With DFT-PBEsol, we obtain for Au4 Fe3 Ni1 in P2/m, No. 10 (remark: doubtful: it includes the strain energy of another functional's geometry) an E_mix (ref. Fe3Ni5 and Fe3Au5, both P2/m) of 20.18 meV per atom.
Calculations on Au3 Fe3 Ni2 in P2/m, No. 10 with LDA (VWN) (remark: doubtful: it includes the strain energy of another functional's geometry) yield an E_mix (ref. Fe3Ni5 and Fe3Au5, both P2/m) of 15.32 meV per atom.